cubic ordered Mg₀.₇₅Cd₀.₂₅Te (P-43m), Nb dopant on a Cd site, alloy with an ordered atomic arrangement by HSE => distance between Nb and its nearest neighbor Te in the +1 charge state 2.77 Å, niobium displacement from the lattice site in the +1 charge state 0.01 Å, distance between Nb and its nearest neighbor Te in the 0 charge state 2.81 Å, niobium displacement from the lattice site in the 0 charge state 0.15 Å